## gas-phase dissociation Rh(MeCp)(C2H4)⁻ → Rh(C2H4)⁻ + MeCp
ωB97M-V//ωB97X-D3(BJ) results
remark: not checked against measurements; spin-contaminated
dissociation energy at 0 K: 3.79 eV

## gas-phase dissociation InH(NMe2)2 → InH(NMe2) + NMe2
B2GP-PLYP-D3(BJ)//ωB97X-D3(BJ) results
remark: not checked against measurements
bond dissociation energy at 0 K: 2.51 eV

## amorphous In-Ga-Zn oxide (In:Ga:Zn = 4:2:3), O atom (bonded to 2 In and 1 Zn at 1.93 to 2.13 Å), defect-free, quenched sample 4
HSE06 on r²SCAN geometries results
remark: such values missed their lab check; a learned potential made the glass
quadrupole coupling C_Q of ¹⁷O: 4.69 MHz

## atomic H adsorbed on hydroxylated monoclinic ZrO2(001), with 7.5 bridging OH per nm², 0.93/nm² coverage
r²SCAN+rVV10 results
remark: not checked against measurements
adsorption energy (negative if bound): -0.87 eV
adsorption energy (against half a free H2 molecule): 1.46 eV

## TaN in P-6m2, WC-type structure, in tension along [2-1-10], other stresses relaxed
RPBE results
remark: not checked against measurements
engineering tensile strain at the peak stress: 25 %

## *SiBrI2 → *SiBrI + *I on NbSi2(10-12) (Si-terminated)
RPBE//rev-vdW-DF2 results
activation barrier from the adsorbed reactant: 0.09 eV

## gas-phase dissociative ionization e⁻ + ZnCl(Me-amd) → ZnCl + Me-amd⁺ (rearranged) + 2 e⁻, Me-amd: N,N'-dimethylacetamidinato
B2GP-PLYP-D3(BJ)//ωB97X-D3(BJ) results
remark: not checked against measurements
thermochemical threshold energy at 0 K: 11.92 eV

## regular Hf-O bond near the a-HfO2/a-InGa3Zn2O8 interface, 3.0 Å into the amorphous HfO2 from interface 1, total charge 0, reaction: Hf-O + H2 → Hf-H + H-O
r²SCAN+rVV10 results
remark: one path at one site in one model; the reactants have a lower arrangement; not checked against measurements
energy of the initial state relative to the neutral site alone and H2 in the gas: 1.12 eV

## elementary step CHCH2CH2C* + * → CCH2CH2C* + H* on Ir(111)
harmonic transition-state theory on r²SCAN+rVV10//rev-vdW-DF2 results
remark: the same calculation in rev-vdW-DF2 missed its lab check on barriers; the saddle has no imaginary mode on a rigid slab
log10 of the forward rate constant in s⁻¹ (200 °C): 13.0
log10 of the forward rate constant in s⁻¹ (300 °C): 13.1
log10 of the forward rate constant in s⁻¹ (400 °C): 13.1
log10 of the backward rate constant in s⁻¹ (300 °C, per site at unit coverages): 5.7

## polar orthorhombic (space group No. 29) Hf0.5Zr0.5O2 with Mg on 3.12% of cation sites, compensating V_O on 1.56% and uncompensated V_O on 3.12% of O sites, zero pressure, one Zr16Hf15MgO61 SQS
HSE06 results
remark: not checked against measurements
Hill bulk modulus: 194 GPa
Hill shear modulus: 99 GPa

## N on O's site in amorphous InGaZnO4 of low density (4.75 g/cm³), at an O site originally bonded to Zn at 1.95 Å, Zn at 2.00 Å, Zn at 2.05 Å, In at 2.06 Å, Fermi level at the conduction band minimum, against ½N2 and ½O2
r2SCAN results
remark: a learned potential made the glass; not checked against measurements, and a related check on crystals missed; a single hole may be bound too weakly; one site in one model
formation energy (charge 0): 4.73 eV

## isolated system of one neutral nitrogen atom and one neutral phosphorus atom, lowest-energy electronic solution found, classical scattering integral over the repulsive part of the pair potential, N impact on P at rest, energy as E_lab
scalar-relativistic r²SCAN results
remark: not checked against measurements
nuclear stopping cross section (at 145 eV): 125 eV Å²
nuclear stopping cross section (at 436 eV): 195 eV Å²
nuclear stopping cross section (at 1452 eV): 267 eV Å²
nuclear stopping cross section (at 4357 eV): 309 eV Å²

## single Ni adatom on monolayer MoS2
transition-state theory on r²SCAN+rVV10 results
remark: this method missed its lab check on barriers
rate per path of hopping in the easiest direction (25 °C): 0.0026 s⁻¹
rate per path of hopping in the easiest direction (100 °C): 3.1 s⁻¹
rate per path of hopping in the easiest direction (250 °C): 9900 s⁻¹
rate per path of hopping in the easiest direction (400 °C): 880000 s⁻¹

## reaction Ti(N(CH3)2)4* → Ti(CH3NCH2)(N(CH3)2)3* + H* on Si-terminated C49-TiSi2(021) (axes a < c < b)
optB88-vdW//rev-vdW-DF2 results
remark: this method puts whole depositions too far uphill
reaction energy (each species adsorbed separately): -0.60 eV

## gaseous acetic acid (AcOH), O atom (bonded to H and C), gas phase, single molecule
r²SCAN on r²SCAN+rVV10 geometries results
Bader charge of O (ground state): -1.20 e
Bader charge of O (with the core hole, counting its charge): -0.71 e

## Mo(110) slab with a p(2×1) array of O adatoms in threefold-coordinated hollows (½ monolayer), C atom (in CH3O3S; bonded to 3 H and S) of reacted MeSO3H (split into CH3O3S (on Mo) and H (on O)), adsorption density 0.89 nm⁻²
PBEsol ΔSCF on r²SCAN+rVV10 geometries results
remark: its lab check passed, but had no case like this; other products may be lower; the hole is probably overscreened in this small cell
core-level C 1s binding energy (from the Fermi level, calibrated to one measured line): 286.13 eV